DFT (LDA) gives Os4Cd3Si3 (C2/m) a V/N of 14.6 Å3/atom.